Computed values

PtOF₂ [Pca2₁, #29], vacancy on the platinum sublattice (VPt)
functional: r²SCAN+rVV10 with HSE06 band edges
remark: further charges may be stable
number of unpaired electrons in the -1 charge state: 1
number of unpaired electrons in the -2 charge state: 0.00

Sr3Te2S [P-3m1], (10-11) surface, ending in half a plane of Sr over Te, Sr and S
functional: r²SCAN+rVV10
outward relaxation of surface Sr atoms relative to the slab center: -0.01 Å

ZrAuIn [F4̄3m, #216], (311)-oriented surface, top layer half a plane of Au, then In, from the bulk band edges
functional: DFT-r2SCAN
valence band maximum below the vacuum level: 4.55 eV

calcium selenogallate [Fddd, #70], vanadium substitutional on gallium, 32h site at (0.08, 0.3, 0.25), under the most favorable growth conditions for the defect
functional: r²SCAN with HSE06 band edges
defect formation enthalpy with the Fermi energy at midgap: 0.79 eV